With r2SCAN meta-GGA, we obtain for LaPd<sub>6</sub>Si<sub>6</sub> in Ibam an imaginary part of the interband dielectric function at 0.5 eV of 39, an imaginary part of the interband dielectric function at 0.75 eV of 39, an imaginary part of the interband dielectric function at 1 eV of 34, an imaginary part of the interband dielectric function at 1.25 eV of 29, an imaginary part of the interband dielectric function at 1.5 eV of 25 and an imaginary part of the interband dielectric function at 2 eV of 19.
With r2SCAN meta-GGA, we obtain for Sr<sub>8</sub>RhAu<sub>2</sub>In in P2/m a Sr 4d projected DOS at the Fermi level (states/eV per Sr atom) of 0.53, a Rh 4d projected DOS at the Fermi level (states/eV per Rh atom) of 0.17, an Au 5d projected DOS at the Fermi level (states/eV per Au atom) of 0.016, an In 5s projected DOS at the Fermi level (states/eV per In atom) of 0.062 and an In 5p projected DOS at the Fermi level (states/eV per In atom) of 1.22.
Calculations on Ag4SbSe4 in C2/m with r2SCAN+rVV10 yield a plasma frequency ω<sub>p</sub> of 2.78 eV, a v<sub>F</sub>,rms of 4.61 ×10⁵ m/s, a ρλ of 31.2 ×10⁻¹⁶ Ω m², an ω<sub>p</sub>,min of 1.57 eV, a largest intraband plasma frequency of 3.72 eV and a figure of merit ρλ along the optimal transport axis of 18.4 ×10⁻¹⁶ Ω m².
Calculations on KMo(SO<sub>4</sub>)<sub>2</sub> in P-3 with r2SCAN+U yield a valence-band effective DOS at room temperature of 1.9e+21 cm⁻³, a VB1–VB2 splitting in the spin channel of the VBM of 0.33 eV and an absolute VBM↑–VBM↓ separation of 1.36 eV.
Calculations on VOF2 in P1 with HSE06 hybrid DFT yield a computed electronic band gap of 2.96 eV.
Calculations on Y<sub>5</sub>TaRu<sub>6</sub> in Immm with r2SCAN meta-GGA yield an average QTAIM charge of Y of 1.51 e, an average QTAIM charge of Ta of 1.13 e and an average QTAIM charge of Ru of -1.45 e.
Calculations on KCuFeSe2 in I-4m2 with r2SCAN meta-GGA yield an in-plane (ab) hole effective mass of 4.2 m₀ and a hole effective mass along [001] of 7.4 m₀.
With r2SCAN meta-GGA, we obtain for Hf4NSe5 in C2/m a modulus of rigidity (G) of 52.9 GPa, an elastic modulus of 127 GPa, a Poisson's ratio ν of 0.20, a density of 9.06 g/cm³, a bulk modulus (K) of 68.6 GPa and an A^U of 0.22.